First-principles data

LAK on r2SCAN geometries predicts that an H atom (neighbours Zn at 1.65 Å (which has 3 O), Ga at 1.77 Å (4 O); nearest O at 2.52 and 2.54 Å) at an O vacancy with one H 3.5 Å away (charge 0; as H on metal; the missing O was bonded to 1 Ga and 3 Zn; the metals nearest to the vacant site are Zn at 1.6 Å, Zn at 2.0 Å, Zn at 2.0 Å, Zn at 2.2 Å and Zn at 3.2 Å) in amorphous indium gallium zinc oxide with an atomic ratio of In:Ga:Zn = 2:1:3 (remark: a learned potential made the glass; this form is never the stable one in HSE06) has an integrated s spin density within the atom's PAW sphere of 0.000 electrons.
LAK on r2SCAN geometries gives an O atom (neighbours Ga at 1.83 Å (which has 4 O), Ga at 1.88 Å (3 O), Zn at 2.00 Å (4 O); 3.03 Å from the defect) at an O vacancy holding one H (charge 0; as H on metal; the missing O was bonded to 1 In and 2 Ga; nearest metals Ga at 1.7 Å, In at 2.2 Å, Ga at 2.8 Å, Ga at 2.8 Å and Ga at 3.3 Å) in amorphous indium gallium zinc oxide with an atomic ratio of In:Ga:Zn = 1:3:2 (remark: a learned potential made the glass; this form is never the stable one in HSE06) an integrated s spin density within the atom's PAW sphere of 0.008 electrons and a p-projected spin density integrated over the atomic PAW sphere of 0.062 electrons.
LAK on r2SCAN geometries gives an In atom (neighbours O at 2.04, 2.10, 2.10 and 2.32 Å; nearest metal In at 3.16 Å; 1.62 Å from the defect) at an O vacancy with one H 3.3 Å away (charge 0; as H on metal; the missing O was bonded to 3 In; the metals nearest to the vacant site are In at 1.6 Å, In at 2.1 Å, In at 2.4 Å, In at 3.1 Å and In at 3.8 Å) in a-In2O3 (remark: a learned potential made the glass; this form is never the stable one in HSE06) an integrated s spin density within the atom's PAW sphere of 0.044 electrons, a p-projected spin density integrated over the atomic PAW sphere of 0.045 electrons and a d contribution to the atomic spin moment inside the PAW sphere of 0.010 electrons.
r²SCAN predicts that an H atom (neighbours In at 1.89 Å (which has 4 O), In at 1.91 Å (4 O); nearest O at 2.78 and 2.85 Å) at an O vacancy holding one H (charge 0; as H on metal; the missing O was bonded to 3 In; nearest metals In at 2.1 Å, In at 2.2 Å, In at 2.3 Å, Ga at 3.0 Å and Zn at 3.4 Å) in amorphous indium gallium zinc oxide with an atomic ratio of In:Ga:Zn = 4:2:3 (remark: a learned potential made the glass; it may ionize in a larger cell; this form is never the stable one in HSE06) has an integrated s spin density within the atom's PAW sphere of 0.007 electrons.